Calculated properties

Compound & Symmetry & Theory & Resistivity–mean free path product along the worst axis [×10⁻¹⁶ Ω m²] & Current spin polarization [%] \\
\hline
Ti-Co-Au compound TiCo$_2$Au & #123 & r²SCAN & 22.5 & -31 \\